Formula; System; Method; Result
first transition state in the aqueous cleavage of the Zr-O bond of Zr(OH)3-OZr(OH)3 (a cluster model of ZrO2) by HF2⁻ with NH4⁺; "3 further explicit waters, etchant at 1 mol/L, its parts already together, a path on which the metal first binds the new group; at this point: Zr-F forms"; ωB97M-V/SMD//B3LYP-D4; "Wiberg bond index of the Zr–O bond to the leaving group 0.95; net atomic charge of the zirconium centre from intrinsic atomic orbitals 1.76 e; IAO charge q(O) of the leaving atom -0.83 e; bond order (Wiberg) of the nascent Zr–F bond 0.08"
first transition state in ZrO2 etching by aqueous HF with H3O⁺, modeled as Zr-O bond breaking in the Zr(OH)3-OZr(OH)3 cluster; "3 further explicit waters, etchant at 1 mol/L, its parts already together, a path on which the metal first binds the new group; at this point: Zr-F forms"; ωB97M-V/SMD//B3LYP-D4; "Wiberg bond index of the Zr–O bond to the leaving group 0.52; net atomic charge of the zirconium centre from intrinsic atomic orbitals 1.82 e; IAO charge q(O) of the leaving atom -0.81 e; bond order (Wiberg) of the nascent Zr–F bond 0.06"
second intermediate in the aqueous cleavage of the Zr-O bond of Zr(OH)3-OSi(OH)3 (a cluster model of a silicate of Zr) by HF; "3 further explicit waters, etchant at 1 mol/L, a path on which the metal first binds the new group; at this point: with the bond whole and a new group other than water on the metal"; ωB97M-V/SMD//B3LYP-D4; "Wiberg bond index of the Zr–O bond to the leaving group 0.26; net atomic charge of the zirconium centre from intrinsic atomic orbitals 1.79 e; IAO charge q(O) of the leaving atom -0.87 e; Zr-F Wiberg bond order (new bond) 0.69"
the fourth transition state in the aqueous cleavage of the Zr-O bond of ZrF3-OZr(OH)3 (a cluster model of ZrO2) by HF2⁻; "3 further explicit waters, etchant at 1 mol/L, a path on which the metal first binds the new group; at this point: Zr-O breaks"; ωB97M-V/SMD//B3LYP-D4; "Wiberg bond index of the Zr–O bond to the leaving group 0.10; net atomic charge of the zirconium centre from intrinsic atomic orbitals 1.90 e; IAO charge q(O) of the leaving atom -0.86 e"